Simulation summary

At the r²SCAN level, Be2TaB5 [P-4m2] shows a D_calc of 6.87 g/cm^3, a cohesive energy per atom of 5.79 eV/atom and a density of states at the Fermi energy of 0.15 per eV per atom. According to PBE, TiCrGe [P-62m] (no spin) has a D_calc of 6.64 g/cm^3, a cohesive energy per atom of 4.73 eV/atom and a density of states at the Fermi energy of 1.58 per eV per atom. At the PBE+U level, Li4FeCr3O8 [P-4m2] shows a D_calc of 4.26 g/cm^3. At the r²SCAN level, Mo2Ba3O5I2 [I4/mmm] shows a D_calc of 6.12 g/cm^3, an energy relative to competing phases of 203 meV per atom and a cohesive energy per atom of 5.07 eV/atom. At the r²SCAN level, Th4BC2 [I4/mmm] shows a D_calc of 10.73 g/cm^3, an energy relative to competing phases of 114 meV per atom, a cohesive energy per atom of 6.72 eV/atom and a density of states at the Fermi energy of 0.78 per eV per atom. According to r²SCAN, CuPbF4 [I4/mcm] has a D_calc of 6.53 g/cm^3, an energy relative to competing phases of -8 meV per atom and a cohesive energy per atom of 3.91 eV/atom. According to r2SCAN+rVV10, KNi5Sb2 [R-3m] has a D_calc of 6.67 g/cm^3, an energy relative to competing phases of 49 meV per atom, a cohesive energy per atom of 4.04 eV/atom and a density of states at the Fermi energy of 0.59 per eV per atom. At the r2SCAN+U level, WLi2Cl6 [P-1] shows a D_calc of 3.19 g/cm^3 and an energy relative to competing phases of 88 meV per atom. According to r²SCAN, Ni3YB [Pm-3m] has a D_calc of 7.20 g/cm^3, an energy relative to competing phases of 129 meV per atom, a cohesive energy per atom of 5.21 eV/atom and a density of states at the Fermi energy of 0.77 per eV per atom. According to PBE, SnCrCa2O6 [P21/c] has a D_calc of 4.89 g/cm^3, an energy relative to competing phases of 67 meV per atom, a cohesive energy per atom of 5.25 eV/atom and a density of states at the Fermi energy of 0.45 per eV per atom. According to r²SCAN, HgLi3 [P4122] has a D_calc of 5.20 g/cm^3, an energy relative to competing phases of 40 meV per atom, a cohesive energy per atom of 1.54 eV/atom and a density of states at the Fermi energy of 0.34 per eV per atom. At the r²SCAN level, SiB4S4 [I-4] shows a D_calc of 2.77 g/cm^3 and a cohesive energy per atom of 4.89 eV/atom. According to r²SCAN, Ni9Fe3Li2BP6 [P-6] has a D_calc of 6.29 g/cm^3, an energy relative to competing phases of 1 meV per atom, a cohesive energy per atom of 4.63 eV/atom and a density of states at the Fermi energy of 0.38 per eV per atom. At the r²SCAN level, LuIr3Be2 [P6/mmm] shows a D_calc of 15.12 g/cm^3, a cohesive energy per atom of 6.24 eV/atom and a density of states at the Fermi energy of 0.53 per eV per atom. At the PBE level, PdTa3H3 [P4/mmm] shows a D_calc of 14.40 g/cm^3, an energy relative to competing phases of 54 meV per atom, a cohesive energy per atom of 5.14 eV/atom and a density of states at the Fermi energy of 0.32 per eV per atom. At the r²SCAN level, cubic perovskite CdTlF3 shows a D_calc of 7.24 g/cm^3, an energy relative to competing phases of 8 meV per atom and a cohesive energy per atom of 3.41 eV/atom. In experiments on it, the density is 7.309 g/cm³ (perovskite (cubic), 298 K, X-ray).